First-principles data

Pca2₁ ZrO2, (001) film at +2% biaxial strain by r2SCAN+rVV10 -> density 5.869 g/cm³, effective polar phonon frequency 286 cm-1
amorphous SiO2 with 4.1 OH/nm², reaction [C2H3O2]* + Ru(C6H6)(chd) → [C2H3O2]Ru(C6H6)* + chd (Ru(C6H6)(chd) = (benzene)(1,3-cyclohexadiene)ruthenium) at a full inhibitor layer of acetic acid (bound by AcOH + OH* → C2H3O2* + H2O; 3.4 per nm²), 1.45 nm² cell, gas at 10 Pa by transition-state theory on rev-vdW-DF2//r2SCAN+rVV10 (remark: not checked against measurements; from a constrained structure, not a true saddle; one patch of a glass that a learned potential made; the products lie above the transition state; the slab has a lower form; with estimated vibrations) -> log10 of the rate constant of the reaction from the adsorbed state in s⁻¹ (250 °C) -15.9
vapor-phase ligand metathesis of WF6 with SiH2Cl2 giving WHF5 and SiHCl2F by ωB97X-D3(BJ) -> W-H distance (new bond in the first product) 1.71 Å, W-H Mayer bond order (new bond in the first product) 0.95, Hirshfeld charge on the W in the first product 0.91 e, Si-F distance (new bond in the second product) 1.59 Å, Si-F Mayer bond order (new bond in the second product) 1.15, Hirshfeld charge on the Si in the second product 0.43 e
CCH2CHCH(O)CHC* → CHCH(O)CHC* + CH2C* on Ru(0001) by RPBE//rev-vdW-DF2 (remark: not checked against measurements) -> reaction energy (each species adsorbed separately) 0.06 eV